{"compound": "HfTiN", "space_group": "P3m1, #156", "method": "HSE06", "electronic density of states near the Fermi level (within about 0.4 eV) [states/eV per atom]": 0.527}
{"compound": "(010)-oriented YAlN2 surface", "space_group": "Pna2_1, #33", "system": "10.5 Å film", "method": "r2SCAN", "E_vac − E_CBM [eV]": 1.53}
{"compound": "hexagonal Pm2O3", "system": "neutral Li_i, 30-atom cell, Pm-rich", "method": "HSE06", "remark": "doubtful: it includes the strain energy of another functional's geometry", "energy of formation [eV]": 2.16}
{"compound": "SrMgAgZn", "space_group": "R3m, #160", "method": "BEEF-vdW", "remark": "doubtful: it includes the strain energy of another functional's geometry", "E_f [eV atom⁻¹]": -0.20}